gold (Fm3̄m) (-1.5% (110) biaxial strain) was studied in BLYP (remark: doubtful), where its energy relative to the unstrained cell equals 0.256 meV/atom.

Within PBE+D4, LiNO3 (R-3c) (+2.4% biaxial strain in the (0001) plane) is found to have an energy relative to the unstrained cell of 3.888 meV/atom and a mean in-plane stress, positive in tension of 2.493 GPa.

SiC (P3m1) (+0.75% biaxial strain in the (0001) plane) was studied in PET-OMat-S (machine-learned potential), where its energy relative to the unstrained cell equals 1.802 meV/atom and its mean in-plane stress, positive in tension equals 3.520 GPa.

zinc-blende Si₀.₅Ge₀.₅ (-0.8% (001) biaxial strain) was studied in DFT-PBEsol, where its energy relative to the unstrained cell equals 1.345 meV/atom and its mean in-plane stress, positive in tension equals -1.232 GPa.

zinc-blende gallium phosphide (F4̄3m) (+2.4% (001) biaxial strain) was studied in PET-OMAD-S (machine-learned potential), where its energy relative to the unstrained cell equals 8.158 meV/atom and its mean in-plane stress, positive in tension equals 2.672 GPa.

Within GFN1-xTB (tight binding), ordered Si₀.₅Ge₀.₂₅Sn₀.₂₅ (P4̄m2) (-1% (001) biaxial strain) is found to have an energy relative to the unstrained cell of 1.415 meV/atom and a mean in-plane stress, positive in tension of -0.861 GPa.

antifluorite potassium telluride (+2% (001) biaxial strain) was studied in DFT-PBE, where its energy relative to the unstrained cell equals 2.888 meV/atom and its mean in-plane stress, positive in tension equals 0.496 GPa.

Within DFT-PBE, Ba2NH (R-3m) (+1% biaxial strain in the (0001) plane) is found to have an energy relative to the unstrained cell of 1.065 meV/atom and a mean in-plane stress, positive in tension of 0.803 GPa.